Relaxed structures from a DFT study of acetic acid adsorbed on AlN(0001), with three F for every four top Al atoms

They can include metastable forms and reference structures, such as a clean host or a free molecule. Learned potentials proposed many of the starting structures, and made any amorphous part.

A slab (Al48C2F9H13N48O2), relaxed in r2SCAN+rVV10 with the first 57 atoms held:
122
Lattice="10.7517 0 0 -5.3759 9.3113 0 0 0 32" pbc="T T F"
H 1.787 0.009 5
H -0.885 1.552 5
H 1.787 3.095 5
H 7.163 3.113 5
H 4.49 4.655 5
H 1.787 6.216 5
H 7.163 6.198 5
H -0.885 7.759 5
H 1.787 9.302 5
N 7.169 0.002 6.022
N 4.48 1.552 6.022
N 9.854 1.552 6.023
N 1.793 3.105 6.023
N 7.169 3.102 6.022
N -0.896 4.656 6.022
N 4.478 4.656 6.023
N -3.583 6.209 6.022
N 1.793 6.206 6.023
N -0.898 7.759 6.023
N 4.48 7.759 6.022
N -3.583 9.309 6.023
Al 3.621 0.064 6.586
Al 0.896 1.552 6.617
Al 6.199 1.552 6.586
Al 3.621 3.04 6.586
Al -1.755 3.167 6.586
Al 0.823 4.655 6.586
Al 6.272 4.656 6.617
Al -1.755 6.144 6.586
Al 3.621 6.271 6.586
Al 0.896 7.759 6.617
Al 6.199 7.759 6.586
Al 3.621 9.248 6.586
N 3.584 0 8.481
N 8.96 0 8.481
N 0.896 1.552 8.481
N 6.272 1.552 8.481
N -1.792 3.104 8.481
N 3.584 3.104 8.481
N 0.896 4.656 8.481
N 6.272 4.656 8.481
N -1.792 6.207 8.481
N 3.584 6.207 8.481
N -4.48 7.759 8.481
N 0.896 7.759 8.481
Al 1.792 0 9.069
Al 7.168 0 9.069
Al -0.896 1.552 9.069
Al 4.48 1.552 9.069
Al 1.792 3.104 9.069
Al 7.168 3.104 9.069
Al -0.896 4.656 9.069
Al 4.48 4.656 9.069
Al -3.584 6.207 9.069
Al 1.792 6.207 9.069
Al -0.896 7.759 9.069
Al 4.48 7.759 9.069
N 1.803 3.095 10.945
N -0.927 4.651 10.925
N 4.486 4.661 10.94
N 1.793 6.209 10.939
N 7.162 6.212 10.947
N 4.466 7.767 10.944
N 1.796 0.018 10.958
N -0.87 1.555 10.965
N 4.482 1.552 10.959
N 7.162 3.091 10.955
N -0.879 7.755 10.958
N 1.782 9.302 10.97
Al 0.87 4.649 11.477
Al 6.258 7.778 11.523
Al 8.955 0.015 11.578
Al 6.265 1.544 11.608
Al 0.916 1.567 11.62
Al 3.6 3.112 11.567
Al 8.955 3.093 11.578
Al 6.271 4.646 11.554
Al -1.79 6.208 11.551
Al 3.586 6.207 11.554
Al 0.907 7.741 11.612
Al -1.78 9.307 11.574
N 0.811 4.635 13.299
N 8.959 0.029 13.45
N 3.618 3.147 13.45
N 6.28 4.669 13.424
N -1.816 6.207 13.437
N 3.584 6.208 13.439
N 6.246 7.789 13.389
N 6.249 1.538 13.506
N 8.952 3.082 13.454
N 0.929 7.674 13.528
N -1.776 9.283 13.454
N 0.977 1.597 13.567
Al 7.149 6.235 13.893
Al 1.842 3.258 14.02
Al -0.923 4.641 14.026
Al 1.806 6.045 13.996
Al 4.446 7.785 14.012
Al -3.549 9.28 14.039
Al -0.884 1.563 14.124
Al 4.446 1.553 14.093
Al 7.168 3.104 14.085
Al 4.507 4.689 14.101
Al -0.883 7.728 14.102
Al 1.799 9.291 14.123
F 2.24 4.658 15.268
F 3.994 1.626 15.703
F 7.174 3.333 15.731
F -0.657 4.717 15.666
F 4.513 7.734 15.692
F -0.733 1.506 15.776
F 4.895 4.97 15.757
O 6.859 6.474 15.796
F -1.029 7.682 15.758
O -3.605 8.697 15.817
F 1.795 9.221 15.775
H 6.118 5.803 16.066
C -3.975 7.688 16.415
C -4.378 7.683 17.825
H 5.702 6.857 18.044
H -4.835 8.64 18.064
H -3.461 7.562 18.413

A slab (Al48C2F9H13N48O2), relaxed in r2SCAN+rVV10 with the first 57 atoms held:
122
Lattice="10.7517 0 0 -5.3759 9.3113 0 0 0 32" pbc="T T F"
H 1.787 0.009 5
H -0.885 1.552 5
H 1.787 3.095 5
H 7.163 3.113 5
H 4.49 4.655 5
H 1.787 6.216 5
H 7.163 6.198 5
H -0.885 7.759 5
H 1.787 9.302 5
N 7.169 0.002 6.022
N 4.48 1.552 6.022
N 9.854 1.552 6.023
N 1.793 3.105 6.023
N 7.169 3.102 6.022
N -0.896 4.656 6.022
N 4.478 4.656 6.023
N -3.583 6.209 6.022
N 1.793 6.206 6.023
N -0.898 7.759 6.023
N 4.48 7.759 6.022
N -3.583 9.309 6.023
Al 3.621 0.064 6.586
Al 0.896 1.552 6.617
Al 6.199 1.552 6.586
Al 3.621 3.04 6.586
Al -1.755 3.167 6.586
Al 0.823 4.655 6.586
Al 6.272 4.656 6.617
Al -1.755 6.144 6.586
Al 3.621 6.271 6.586
Al 0.896 7.759 6.617
Al 6.199 7.759 6.586
Al 3.621 9.248 6.586
N 3.584 0 8.481
N 8.96 0 8.481
N 0.896 1.552 8.481
N 6.272 1.552 8.481
N -1.792 3.104 8.481
N 3.584 3.104 8.481
N 0.896 4.656 8.481
N 6.272 4.656 8.481
N -1.792 6.207 8.481
N 3.584 6.207 8.481
N -4.48 7.759 8.481
N 0.896 7.759 8.481
Al 1.792 0 9.069
Al 7.168 0 9.069
Al -0.896 1.552 9.069
Al 4.48 1.552 9.069
Al 1.792 3.104 9.069
Al 7.168 3.104 9.069
Al -0.896 4.656 9.069
Al 4.48 4.656 9.069
Al -3.584 6.207 9.069
Al 1.792 6.207 9.069
Al -0.896 7.759 9.069
Al 4.48 7.759 9.069
N 1.79 0.005 10.939
N 9.859 1.536 10.943
N 4.48 1.565 10.947
N 1.785 3.101 10.94
N -0.9 4.648 10.948
N -0.873 7.735 10.924
N 7.153 0.016 10.965
N 7.15 3.103 10.958
N 4.482 4.658 10.958
N -3.588 6.219 10.958
N 1.806 6.213 10.955
N 4.49 7.755 10.971
Al 8.951 3.082 11.522
Al 0.904 4.659 11.547
Al -1.772 9.292 11.477
Al 0.896 1.554 11.561
Al 6.249 1.561 11.613
Al 3.569 3.113 11.567
Al 6.27 4.668 11.581
Al -1.793 6.208 11.552
Al 3.595 6.206 11.607
Al -4.47 7.778 11.605
Al 0.908 7.76 11.585
Al 3.573 9.299 11.578
N -1.732 9.246 13.298
N 0.895 1.551 13.444
N 3.529 3.113 13.449
N 8.948 3.064 13.388
N 0.881 4.655 13.419
N -1.779 6.186 13.437
N 3.559 9.296 13.45
N 6.287 4.683 13.459
N 3.608 6.194 13.505
N -4.422 7.83 13.523
N 0.918 7.763 13.458
N 6.193 1.6 13.563
Al -0.91 4.625 13.89
Al 1.926 0.092 13.995
Al 4.322 1.518 14.017
Al 9.85 1.508 14.015
Al 7.178 3.148 14.04
Al -0.871 7.742 14.029
Al 7.152 0.005 14.124
Al 1.751 3.111 14.1
Al 4.495 4.626 14.096
Al -3.563 6.235 14.102
Al 1.792 6.206 14.084
Al 4.495 7.775 14.119
F 2.917 1.168 15.267
F -0.893 1.589 15.695
F 4.651 4.199 15.706
F 1.594 6.094 15.73
F -1.073 7.936 15.668
F 7.125 0.169 15.775
F 1.308 3.307 15.756
O 7.714 3.394 15.816
O -0.967 4.252 15.792
F -3.452 6.136 15.758
F 4.561 7.808 15.771
H -0.01 3.94 16.057
C -1.979 3.58 16.413
C -1.777 3.24 17.825
H 8.383 2.361 18.066
H -0.724 3.085 18.05
H -2.143 4.093 18.408

A slab (Al48C2F9H13N48O2), relaxed in r2SCAN+rVV10 with the first 57 atoms held:
122
Lattice="10.7517 0 0 -5.3759 9.3113 0 0 0 32" pbc="T T F"
H 1.787 0.009 5
H -0.885 1.552 5
H 1.787 3.095 5
H 7.163 3.113 5
H 4.49 4.655 5
H 1.787 6.216 5
H 7.163 6.198 5
H -0.885 7.759 5
H 1.787 9.302 5
N 7.169 0.002 6.022
N 4.48 1.552 6.022
N 9.854 1.552 6.023
N 1.793 3.105 6.023
N 7.169 3.102 6.022
N -0.896 4.656 6.022
N 4.478 4.656 6.023
N -3.583 6.209 6.022
N 1.793 6.206 6.023
N -0.898 7.759 6.023
N 4.48 7.759 6.022
N -3.583 9.309 6.023
Al 3.621 0.064 6.586
Al 0.896 1.552 6.617
Al 6.199 1.552 6.586
Al 3.621 3.04 6.586
Al -1.755 3.167 6.586
Al 0.823 4.655 6.586
Al 6.272 4.656 6.617
Al -1.755 6.144 6.586
Al 3.621 6.271 6.586
Al 0.896 7.759 6.617
Al 6.199 7.759 6.586
Al 3.621 9.248 6.586
N 3.584 0 8.481
N 8.96 0 8.481
N 0.896 1.552 8.481
N 6.272 1.552 8.481
N -1.792 3.104 8.481
N 3.584 3.104 8.481
N 0.896 4.656 8.481
N 6.272 4.656 8.481
N -1.792 6.207 8.481
N 3.584 6.207 8.481
N -4.48 7.759 8.481
N 0.896 7.759 8.481
Al 1.792 0 9.069
Al 7.168 0 9.069
Al -0.896 1.552 9.069
Al 4.48 1.552 9.069
Al 1.792 3.104 9.069
Al 7.168 3.104 9.069
Al -0.896 4.656 9.069
Al 4.48 4.656 9.069
Al -3.584 6.207 9.069
Al 1.792 6.207 9.069
Al -0.896 7.759 9.069
Al 4.48 7.759 9.069
N 4.489 1.55 10.949
N 1.804 3.074 10.925
N -0.906 4.662 10.947
N 1.789 6.213 10.941
N -0.889 7.761 10.94
N -3.6 9.303 10.948
N 1.804 9.305 10.944
N -0.902 1.573 10.965
N 7.177 3.12 10.959
N 4.476 4.664 10.962
N 7.164 6.206 10.957
N 4.475 7.75 10.969
Al 6.296 1.555 11.535
Al 0.905 4.63 11.48
Al -1.805 9.305 11.528
Al 8.975 0.005 11.579
Al 0.889 1.544 11.581
Al -1.79 3.127 11.619
Al 3.586 3.104 11.557
Al 6.266 4.661 11.595
Al -1.795 6.22 11.56
Al 3.566 6.206 11.607
Al 0.899 7.765 11.557
Al 6.264 7.75 11.599
N 0.928 4.577 13.304
N 6.305 1.546 13.403
N 3.599 3.071 13.445
N -1.772 6.256 13.447
N 0.896 7.771 13.446
N -1.799 9.307 13.397
N 8.985 0.019 13.452
N 0.889 1.536 13.452
N 6.252 4.662 13.473
N 3.496 6.191 13.522
N 6.263 7.739 13.491
N -1.783 3.196 13.562
Al 4.503 1.521 13.883
Al 7.215 0.002 14.029
Al 1.797 3.074 14.033
Al -0.784 4.77 14.011
Al 1.653 6.144 13.994
Al -0.888 7.802 14.038
Al -0.885 1.573 14.123
Al 7.139 3.118 14.101
Al 4.455 4.645 14.112
Al -3.575 6.195 14.096
Al 4.456 7.755 14.118
Al -3.595 9.308 14.072
F 0.222 5.85 15.265
F 2.024 0.085 15.719
F 1.708 3.336 15.672
F -3.269 6.011 15.726
F 1.754 9.266 15.709
O 4.808 1.271 15.774
F -0.944 1.647 15.775
F 6.739 2.849 15.753
F 4.438 4.5 15.764
F 4.41 7.71 15.77
O -0.803 8.35 15.835
H 5.551 1.937 16.049
C 4.844 0.075 16.433
C 5.118 0.153 17.871
H 5.936 0.848 18.062
H 4.215 0.546 18.349
H -0.031 8.476 18.258
